Simulation summary

* gas-phase dissociation B(allyl)Me2 → B(allyl)Me + CH3: ωB97M-V//ωB97X-D3(BJ) (remark: not checked against measurements) bond dissociation energy at 0 K 3.65 eV
* gas-phase dissociation Mo(SiMe3)F5 → MoF5 + SiMe3: r²SCAN-D4//ωB97X-D3(BJ) (remark: not checked against measurements; the neutral has a lower form) bond dissociation energy at 0 K 1.52 eV
* vapor-phase Ni(CO) splitting into one nickel atom and CO: r²SCAN-D4//ωB97X-D3(BJ) (remark: not checked against measurements; the double hybrid and the other functionals disagree; an electronic state is unsure) bond dissociation energy at 0 K 2.03 eV
* the gas-phase dissociation C2F3Cl → CFCl + CF2, parent molecule: chlorotrifluoroethylene: ωB97M-V//ωB97X-D3(BJ) (remark: not checked against measurements) bond dissociation energy at 0 K 3.43 eV
* Sn(OH) + O channel of gas-phase SnO(OH) dissociation: r²SCAN-D4//ωB97X-D3(BJ) (remark: not checked against measurements) bond dissociation energy at 0 K 3.72 eV
* BH(OH) + H channel of gas-phase BH2(OH) dissociation: r²SCAN-D4//ωB97X-D3(BJ) (remark: not checked against measurements) bond dissociation energy at 0 K 4.21 eV
* SnFCl + F channel of gas-phase SnF2Cl dissociation: PBE0-D3(BJ)//ωB97X-D3(BJ) (remark: not checked against measurements) bond dissociation energy at 0 K 2.72 eV
* FeCl2 + O channel of gas-phase FeOCl2 dissociation: r²SCAN-D4//ωB97X-D3(BJ) (remark: not checked against measurements) bond dissociation energy at 0 K 3.25 eV